Q: What does rev-vdW-DF2 give for the band of the Si-O stretch of O bonded to Mo and Si (mixed with the symmetric Mo-O stretch of O bonded to Mo and Si; the higher in wavenumber of 2 such; one mode per cell) at the reacting site before the step O-H* + (O)2MoCl3* → (O)3MoCl2* + HCl (earlier: MoCl5 binds at O-H and loses Cl as HCl, then the grafted group loses Cl as HCl to another O-H) on amorphous SiO2 with 4.1 OH per nm² (1.5 nm² cell) (remark: one small patch, and a learned potential made the glass)?
A: The bond length averaged over the stretching bonds is 1.660 angstrom.